[LAK + Landauer transport] Σ11 (332)[1-10] symmetric tilt grain boundary in L12 Al3Sc (remark: the same calculation in r2SCAN missed its lab check on pure metals' clean boundaries; a lower structure may exist; may depend on the cell's size): ASR (area-specific resistance) = 1.53 fΩ m², mean electron reflection probability = 45.8 %, areal Landauer conductance = 0.2986 ×10¹⁵ S/m²
[LAK + Landauer transport] Mo/Mo via interface, bcc (110) on both sides, with 14.2 O atoms/nm² at the interface, stack given from the bottom upwards, close-packed rows aligned (remark: the same calculation in r2SCAN missed its lab check on sharp joins of pure metals; an idealized interface): ASR (area-specific resistance) = 4.55 fΩ m², mean electron reflection probability = 83.6 %, areal Landauer conductance = 0.1836 ×10¹⁵ S/m²
[r²SCAN + Landauer transport] C11b MoSi2(110) / CsCl-type IrAl(110) junction, written bottom/top, 8:11 surface unit cells matched, mismatch strain up to 2%, each crystal twisted by 13° from the previous one (close-packed rows) (remark: this method missed its lab check on sharp joins of pure metals; an idealized interface; sensitive to the cell, as the crystal has few channels): ASR (area-specific resistance) = 23.6 fΩ m², average reflection probability for electrons incident from the lower MoSi2 = 69.1 %, averaged electron reflection probability from the overlying IrAl side = 89.5 %, areal Landauer conductance = 0.03358 ×10¹⁵ S/m²
[r²SCAN + Landauer transport] bcc Mo(001) / Si-terminated C11b MoSi2(001) junction, ordered bottom → top, strained ≤0.8%, close-packed directions in parallel (remark: this method missed its lab check on sharp joins of pure metals; an idealized interface; may not be converged; sensitive to the cell, as the crystal has few channels; it has moments that may be an artifact): ASR (area-specific resistance) = 9.76 fΩ m², electron reflection coefficient R (mean), bottom Mo side incidence = 94.3 %, averaged electron reflection probability from the overlying MoSi2 side = 44.0 %, areal Landauer conductance = 0.07086 ×10¹⁵ S/m²
[PBEsol + Landauer transport] asymmetric 27.8° grain boundary (2 -8 7)/(-10 4 1) (Σ13) in fcc Cu (remark: the same calculation in r2SCAN missed its lab check): ASR (area-specific resistance) = 0.174 fΩ m², ⟨R⟩ for electrons impinging from the (2 -8 7) grain = 17.4 %, ⟨R⟩ for electrons impinging from the (-10 4 1) grain = 16.1 %, areal Landauer conductance = 0.9625 ×10¹⁵ S/m²
[PBEsol + SOC + Landauer transport] fcc-Ir GB Σ17(334) (symmetric tilt about [1-10]) (remark: the same calculation in r2SCAN missed its lab check): ASR (area-specific resistance) = 0.479 fΩ m², mean electron reflection probability = 46.8 %, areal Landauer conductance = 0.9770 ×10¹⁵ S/m²
[LAK + Landauer transport] Σ21 (541)[-111] symmetric tilt grain boundary in bcc Nb (remark: the same calculation in r2SCAN missed its lab check): ASR (area-specific resistance) = 0.544 fΩ m², mean electron reflection probability = 50.1 %, areal Landauer conductance = 0.9215 ×10¹⁵ S/m²
[LAK + Landauer transport] Σ37 (610)[001] symmetric tilt grain boundary in CsCl-type RhAl (remark: the same calculation in r2SCAN missed its lab check on pure metals' clean boundaries): ASR (area-specific resistance) = 2.13 fΩ m², mean electron reflection probability = 48.8 %, areal Landauer conductance = 0.2295 ×10¹⁵ S/m²
[PBEsol + SOC + Landauer transport] the Σ19 (331)[1-10] symmetric tilt grain boundary in bcc W (remark: the same calculation in r2SCAN missed its lab check): ASR (area-specific resistance) = 1.56 fΩ m², mean electron reflection probability = 54.5 %, areal Landauer conductance = 0.3501 ×10¹⁵ S/m²
[PBEsol + Landauer transport] (221) twinning boundary in the MnP-type phase of NiSi (remark: the same calculation in r2SCAN missed its lab check on pure metals' clean boundaries; a lower structure may exist): ASR (area-specific resistance) = 1.65 fΩ m², mean electron reflection probability = 50.6 %, areal Landauer conductance = 0.3071 ×10¹⁵ S/m²
[r²SCAN + Landauer transport] bcc Mo(110) / 4 atomic planes of bcc Ta(110) / bcc W(110) junction, ordered bottom → top, strained ≤2.7%, close-packed directions in parallel (remark: this method missed its lab check on sharp joins of pure metals; an idealized interface): ASR (area-specific resistance) = 1.38 fΩ m², electron reflection coefficient R (mean), bottom Mo side incidence = 63.6 %, average reflection probability R for electrons incident from the upper W side = 49.0 %, areal Landauer conductance = 0.4071 ×10¹⁵ S/m²
[r²SCAN + Landauer transport] (50-52) twinning boundary in the WC-type phase of TaN (remark: this method missed its lab check on pure metals' clean boundaries; a lower structure may exist; sensitive to the cell, as the crystal has few channels): ASR (area-specific resistance) = 167 fΩ m², mean electron reflection probability = 84.9 %, areal Landauer conductance = 0.005093 ×10¹⁵ S/m²